PBE gives GaAlYLaO$_{6}$ [R3] an average volume per atom of 11.4 Å^3/atom.

r2SCAN gives TiSiO4 [Cmmm] an average volume per atom of 9.1 Å^3/atom.